Computed values

crystal	symmetry	theory	remark	net magnetization [μB/atom]
AlCo2LaO5	P6_3/mmc	r2SCAN+U	-	0.00
NbPd2Se5Y	C2/m	r2SCAN+rVV10	-	0.00
P2RhW3	Imm2	r2SCAN+rVV10	-	0.00
K3P	P6_3/mmc	r2SCAN+rVV10	-	0.00
MoO5Sn	I-4m2	r2SCAN+rVV10	-	0.00
SrNiIrO6	P312	r2SCAN+U	-	0.00
AgNbS2	P-6m2	r2SCAN+rVV10	-	0.00
CaF6Ti	Fm-3m	r²SCAN	-	0.00
Bi2Mg8Te5	P3m1	r2SCAN+rVV10	-	0.00
FeSc	R-3m	r²SCAN	-	0.82
BiCdNaSnSr2	P3m1	r2SCAN+rVV10	-	0.00
KBe16Sb5O28	Cmm2	r²SCAN	-	0.00
CrTe4V	P2_1/c	r2SCAN+rVV10	-	0.83
Ni3SnO5	P-1	r2SCAN+U+rVV10	-	0.00
Mn3AlC2	P63/mmc	r²SCAN	-	0.00
CrSe	P4/nmm	r2SCAN+rVV10	-	0.00
Li2O	P6_3/mmc	r²SCAN	-	0.00
AuRuTa2	Fm-3m	r²SCAN	the magnetic order is undecided	0.00
Mn2GeTaSe6	P-1	r2SCAN+rVV10	-	0.00
LaRh2Pt5Al4	I4/mmm	r²SCAN	-	0.00
GaScZn2	Cmc2_1	r²SCAN	-	0.00
As2Mg3P2Y2	Pm	r2SCAN+rVV10	-	0.00
Mn2O3S2Y2	I4/mmm	r²SCAN	-	0.00
YCu3Sb3	Pmn21	r2SCAN+rVV10	-	0.00
ordered BiTe0.5Se2.5	P2_1/m	r2SCAN+rVV10	-	0.00
Cu3O12PrScTc3	R-3	r2SCAN+U+rVV10	4f moments left out	0.30
NiSnO3	R3c	r2SCAN+U	-	0.00
CoPd2ZrO6	P1	r²SCAN	-	0.00
AlIn2N2	P-4	r²SCAN	-	0.00
BaNi2O6Ti	Cm	r2SCAN+U	-	0.05
Ba(VO)2(PO4)2·4H2O	P-1	r2SCAN+U	the magnetic order is undecided	0.07
MoN3Y2	C2/c	r²SCAN	-	0.00